First-principles data

## a free-standing (001) film of 6 cation layers cut from tetragonal (P42/nmc) ZrO2, indexed on a 3.6 × 3.6 × 5.2 Å cell, with 2 HCl taken up on each face per 26 Å² cell
one-shot HSE06 on r2SCAN+rVV10 orbitals and geometries results
remark: not checked against measurements; sensitive to the arrangement of H; the k-mesh can miss a band edge
mean ionization potential (IP) of the top and bottom surfaces: 8.78 eV
electron affinity χ (two-surface average): 4.05 eV
calculated band gap (counting any surface states): 4.7 eV

## unsupported (001) nanosheet comprising 7 cationic layers of m-HfO2 (P21/c), pristine surface
HSE06 on r2SCAN+rVV10 geometries results
remark: this method missed its lab check; the k-mesh can miss a band edge
average bulk-referenced IP of the two surfaces: 8.48 eV

## a free-standing (111) film of 2 cation layers cut from polar orthorhombic (Pca21) Hf0.5Zr0.5O2, polar axis c, Hf and Zr in alternate planes, with 1 × (OH⁻ added on the positive face and H⁺ added on the negative face) per 45 Å² cell
HSE06 on r2SCAN+rVV10 geometries results
remark: this method missed its lab check; sensitive to the arrangement of H; the k-mesh can miss a band edge
depth of the bulk valence band maximum below the vacuum level of the positive polar face: 7.70 eV
ionisation energy I from bulk Ev at the surface with negative bound charge: 7.28 eV